{"compound": "wurtzite GaN", "space_group": "P63mc", "system": "vacancy of Ga next to a vacancy of N, charge +3, spin 3/2, about Cs symmetry, nucleus: Ga with 4 N at 1.93 to 1.94 Å, 1.94 Å from the atom with the most spin, mean of 2 alike, the higher in isotropic coupling's size of 2 such", "method": "PBEsol on HSE06 geometries", "remark": "a state with opposed spins is lower; the ground state is unsure", "⁶⁹Ga quadrupole coupling constant [MHz]": 9.99, "spin density integrated over the atom's Voronoi cell [electrons]": -0.001}
{"compound": "InGaZnO4", "space_group": "P2/m", "system": "Hf on In's site next to a vacancy of Zn, Ga and Zn ordered in rows, charge 0, spin 1/2, on the In site with 6 O at a mean 2.19 Å, about C1 symmetry, nucleus: Ga with 4 O at 1.84 to 1.88 Å, 2.42 Å from the atom with the most spin", "method": "HSE06", "remark": "this charge is never the stable one; the sign means little, as η is near 1", "⁶⁹Ga quadrupole coupling constant [MHz]": 14.4, "η_EFG": 0.98}
{"compound": "beta-Ga₂O₃", "space_group": "C2/m", "system": "gallium self-interstitial, charge +2, spin 1/2, about Cs symmetry, nucleus: Ga with 4 O at 1.82 to 2.13 Å and 1 Ga at 2.49 Å, part of the defect and with the most spin", "method": "HSE06", "remark": "this charge is never the stable one", "⁶⁹Ga quadrupole coupling constant [MHz]": -17.9, "η_EFG": 0.60, "spin density integrated over the atom's Voronoi cell [electrons]": 0.288, "s contribution to the site's PAW-sphere spin magnetisation [electrons]": 0.112, "p-projected spin magnetization within the atom's PAW sphere [electrons]": 0.099, "d-orbital spin population in the atom's PAW sphere [electrons]": 0.024}